{"compound": "amorphous In-Ga-Zn oxide (In:Ga:Zn = 10:1:1)", "system": "O atom (bonded to 3 In and 1 Zn at 2.01 to 2.20 Å), defect-free, quenched sample 6", "method": "HSE06 on r2SCAN geometries", "remark": "such values missed their lab check; a learned potential made the glass", "quadrupole coupling C_Q of ¹⁷O [MHz]": 5.15}
{"compound": "amorphous Ga-Zn oxide (Ga:Zn = 5:1)", "system": "25 non-hydroxyl O atoms (those within 4 Å of the defect) at an O vacancy with two H 2.7 and 4.2 Å away (charge +2; as one H on metal and a hydroxyl; the missing O was bonded to 3 Ga; the metals nearest to the vacant site are Ga at 2.0 Å, Ga at 2.1 Å, Ga at 2.4 Å, Ga at 2.8 Å and Ga at 3.4 Å)", "method": "DFT-r2SCAN", "remark": "not checked against measurements; a learned potential made the glass; without the cell's charged background, about 0.2 eV higher per unit of positive charge", "mean initial-state O 1s binding-energy shift (relative to the same atoms without the defect) [eV]": 0.14}